Computed values

formula & symmetry & method & result \\
\hline
Ti4NiPt3Si4 & P-43m & DFT (PBE) & shear modulus (Hill average) 73.66 GPa; Young's modulus (Hill average) 192.0 GPa; highest zone-centre vibration of the computed cell 369.4 cm⁻¹; energy of mixing from TiNiSi and TiPtSi in the F-43m structure 11.78 meV/atom; Poisson's ratio (Hill average) 0.304; longitudinal speed of sound in a polycrystal 5.722 km/s \\
rhombohedral Cd$_{3}$Nb$_{2}$SbP$_{3}$ & No. 160 & PET-OMAD-S (machine-learned potential) & shear modulus (Hill average) 22.81 GPa; Young's modulus (Hill average) 63.19 GPa; highest zone-centre vibration of the computed cell 396.1 cm⁻¹; Poisson's ratio (Hill average) 0.385; longitudinal speed of sound in a polycrystal 4.523 km/s; transverse speed of sound in a polycrystal 1.955 km/s \\
hexagonal Mg$_{4}$AsCl$_{5}$ & No. 189 & DFT-LDA & shear modulus (Hill average) 9.51 GPa; Young's modulus (Hill average) 26.51 GPa; elastic constant C11 54.63 GPa; elastic constant C12 50.60 GPa; elastic constant C13 14.44 GPa; elastic constant C33 110.8 GPa \\
Cd₄SSeTe₂ & Pmm2 & Stillinger-Weber (force field) & shear modulus (Hill average) 25.26 GPa; Young's modulus (Hill average) 64.51 GPa; Poisson's ratio (Hill average) 0.277; longitudinal speed of sound in a polycrystal 3.803 km/s; transverse speed of sound in a polycrystal 2.113 km/s; elastic Debye temperature 225.7 K \\
monoclinic Ni$_{3}$PtCo$_{2}$Si$_{6}$ & No. 6 & GFN1-xTB (tight binding) & shear modulus (Hill average) 37.67 GPa; Young's modulus (Hill average) 102.3 GPa; Poisson's ratio (Hill average) 0.358 \\
MgZnGeO4 & Imma & rigid-ion Morse (force field) & shear modulus (Hill average) 87.95 GPa; Young's modulus (Hill average) 226.3 GPa; highest zone-centre vibration of the computed cell 883.4 cm⁻¹ \\
NaAgAu2F8 & I422 & PET-MAD-S 1.6 (machine-learned potential) & shear modulus (Hill average) 16.65 GPa; Young's modulus (Hill average) 44.32 GPa; highest zone-centre vibration of the computed cell 547.9 cm⁻¹; energy of mixing from AgAuF4 and NaAuF4 in the I4/mcm structure 0.015 meV/atom; Poisson's ratio (Hill average) 0.331; longitudinal speed of sound in a polycrystal 3.173 km/s \\
monoclinic AlSc$_{3}$GaInN$_{6}$ & No. 8 & PET-OMat-S (machine-learned potential) & shear modulus (Hill average) 55.46 GPa; Young's modulus (Hill average) 147.2 GPa; highest zone-centre vibration of the computed cell 674.5 cm⁻¹; Poisson's ratio (Hill average) 0.327; longitudinal speed of sound in a polycrystal 7.026 km/s; transverse speed of sound in a polycrystal 3.560 km/s \\